formula & space group & system & functional & remark & result \\
\hline
Sb3As5Se12 & Pm & - & SOGGA & doubtful: it includes the strain energy of another functional's geometry & E_mix (ref. Sb2Se3 and As2Se3, both Pnma) 12.39 meV/atom \\
Mg3Y2Au4 & - & thin film exposing the (10-10) face, slab thickness of about 8 Å, indexed in the ordered cell, Au atoms nearest the surface replaced with Cu & GGA-PBEsol & - & DOS within ~0.2 eV of EF 0.533 states/eV per atom \\
tetragonal PtNi3Al4 & I4/mmm, #139 & - & HISS & - & DOS within ~0.2 eV of EF 0.284 states/eV per atom \\
La2Cu3GaGe4 & P-4m2 & neutral Cu-on-Ge antisite (site 1 of 3), 30-atom cell & r2SCAN+D3(BJ) & - & DOS within ~0.4 eV of EF 0.283 states/eV per atom \\
tetragonal Ba3Ti2S7 & I4/mmm, #139 & neutral Va_Ba defect (9-fold site), 24-atom host supercell & r²SCAN & - & mean outward NN displacement Δr around the defect 0.032 angstrom; maximum host-atom displacement 0.187 angstrom \\
orthorhombic lithium manganese(II) phosphate (LiMnPO4) & Cmcm, #63 & - & PBEsol+DMFT & not the ground state & maximum long-time d-shell magnetic moment in the paramagnetic phase 4.864 Bohr magnetons; largest equal-time local magnetic moment of any d shell 4.877 Bohr magnetons \\
cubic Fe4SiGe3 & Im-3m, #229 & - & HSE & doubtful: it includes the strain energy of another functional's geometry & E_f 0.50 eV per atom \\
L12 Fe3Ga & - & Pb_Ga defect, 1/8 substitution & r2SCAN+rVV10 & - & substitutional energy 2.25 eV \\
tetragonal ScTi2Co3 & P4/mmm, #123 & Au_Co defect (13-fold site), 1/12 substitution & MACE-MPA-0 (machine-learned potential) & - & substitutional energy 0.14 eV \\
tetragonal ZrAu(101) & P4/nmm, #129 & d_slab = 12.2 Å & HSE & doubtful: it includes the strain energy of another functional's geometry & surface energy γ 1.99 J/m^2 \\
monoclinic Ba3Ag2Sn2(010) & C2/m, #12 & d_slab = 9.9 Å & r²SCAN & - & DOS within ~0.2 eV of EF 0.572 states/eV per atom \\
SrCa4S5 & C2/m & (100) surface, 5.8 Å film & r²SCAN & - & CBM depth below vacuum 3.01 eV \\
ScNi4Cu & F-43m & neutral Ni vacancy, 24-atom cell & r2SCAN+rVV10 & - & degree of spin polarisation around EF -36.59 %; net μ_spin per cell 4.861 Bohr magnetons; max. atomic spin moment ms 0.457 Bohr magnetons \\
monoclinic iridium monosilicide (IrSi) & P21/c, #14 & (010) face, d_slab = 11.4 Å & BEEF-vdW & - & DOS within ~0.2 eV of EF 0.302 states/eV per atom \\
orthorhombic Mn6Al11Tl & Amm2, #38 & middle pair & r²SCAN & not the ground state & DOS within ~0.4 eV of EF 0.473 states/eV per atom; degree of spin polarisation around EF -27.87 %; net μ_spin per cell 30.48 Bohr magnetons; max. atomic spin moment ms 3.067 Bohr magnetons; energy of the pair relative to the two isolated defects -0.184 eV \\
hexagonal Ca2Cu2PAs(11-20) & P-6m2, #187 & d_slab = 8.1 Å & PET-MAD-S 1.6 (machine-learned potential) & - & surface energy γ 1.16 J/m^2 \\
tetragonal Fe4IrCoSi2 & P-4m2, #115 & Al_Si defect, 1/8 substitution & r²SCAN & doubtful: it includes the strain energy of another functional's geometry & substitutional energy -0.04 eV \\
ZrPt6Zn5 & C2/m & - & AM05 & - & DOS within ~0.4 eV of EF 0.255 states/eV per atom \\
orthorhombic In2Te(010) & Cmcm, #63 & d_slab = 19.4 Å & HSE & - & calculated Eg 0.00 eV \\
MnAlSi & Pnma & (010) surface, 7.6 Å film & r²SCAN & doubtful & work function Φ 4.30 eV \\
monoclinic CdSnAsSb & Cc, #9 & - & SG4 & - & E_f 0.00 eV per atom \\
Y4InS3 & I4/mmm & - & HSE & - & calculated Eg 0.00 eV \\
LiCrSe2 & - & thin film exposing the (11-20) face, ~7 Å thick ({110} of the parent cubic lattice) & r²SCAN & - & net magnetization 0.75 μB/atom \\
tetragonal MnGaGe & P4/nmm, #129 & Al_Ga defect, 1/8 substitution & HSE & doubtful & substitutional energy -0.06 eV \\